Formula; Space group; Theory; Remark; Result; expt.
monolayer MgPSe₃ stacked on monolayer MgAl₂S₄; -; r2SCAN+rVV10 with HSE06 band edges; -; electron barrier from the lower sheet into the upper -0.614 eV; -
cubic BaO(100)/CrVO4-type InVO₄(011); -; r2SCAN+rVV10; -; "work of separation 0.592 J/m²; shortest distance across 2.67 Å; interface dipole -1.88 eV"; -
tetragonal MoO₂(100)/monoclinic Sc₂Si₂O₇(110); -; r2SCAN+rVV10; this method failed a lab check: work of separation; work of separation 1.03 J/m²; -
bilayer NbFeTe2; -; r2SCAN+rVV10; this method failed a lab check: work of separation; work of separation 0.354 J/m²; -
rhombohedral NaHoS₂(10-14)/tetragonal CuInSe₂(110); -; r2SCAN+rVV10; -; "work of separation 0.569 J/m²; shortest distance across 2.31 Å; interface dipole -1.17 eV"; -
hafnium tantalum carbide HfTa₃C₄; Pm-3m, No. 221; r²SCAN; -; formation energy -0.8 eV/atom; -
Cu(111) on ZrO2(110) (polar orthorhombic hafnia structure); -; r2SCAN+rVV10 with HSE06 band edges; -; electron barrier 2.25 eV; Cu on ZrO2: Schottky barrier for electrons = 3.25 eV (ALD film on (100) Si, internal photoemission)
I-42d ZnSnP2(110) on I-42d CdSnP2(110); -; r2SCAN+rVV10 with HSE06 band edges; -; "valence offset (film less substrate) 0.00870 eV; conduction offset (film less substrate) 0.527 eV"; -